formula & symmetry & case & method & remark & E_surf [J/m2] \\
\hline
tetragonal MnSrSb2 (100) surface & P4/nmm & 8.7 Å thick film & HSE06 & not the ground state; doubtful: it includes the strain energy of another functional's geometry & 0.90 \\
tetragonal AuMgBa (101) surface & P4/nmm & 11.9 Å thick film & r²SCAN+SOC & - & 0.69 \\
tetragonal MgBa (101) surface & P4/mmm & 12.1 Å thick film & GGA-PBEsol & - & 0.46 \\
monoclinic Au4Pd3Sc2 (100) surface & C2/m & 8.6 Å thick film & LDA & doubtful: it includes the strain energy of another functional's geometry & 1.85 \\
rhombohedral ZnCdMg2Te4 (11-20) surface & R3m & 4.5 Å thick film & HSE06 & - & 0.24 \\
triclinic Cu13Pt2 (010) surface & P-1 & 10.7 Å thick film & PET-OMAD-S (machine-learned potential) & - & 2.05 \\
KNaTl2O2 & Cm & (010) surface, 3.5 Å film & HSE06 & - & 0.24 \\
rhombohedral Ga3ZnCo4 (11-20) surface & R-3m & 4.0 Å thick film & r²SCAN & doubtful: the cells may be in different spin or electronic states, so their differences needn't come from the stated change & 1.54 \\
hexagonal Ni6MgGe6 (10-11) surface & P6/mmm & 11.4 Å thick film & HISS & doubtful: it includes the strain energy of another functional's geometry & 1.19 \\
tetragonal NiPdCoFe (110) surface & P4mm & 7.2 Å thick film & EAM (force field) & - & 1.77 \\
orthorhombic CoTiP (001) surface & Pnma & 10.2 Å thick film & HISS & doubtful: it includes the strain energy of another functional's geometry & 3.09 \\
tetragonal Ti4GeSi (101) surface & P4/mcc & 9.6 Å thick film & LDA & doubtful: it includes the strain energy of another functional's geometry & 2.32 \\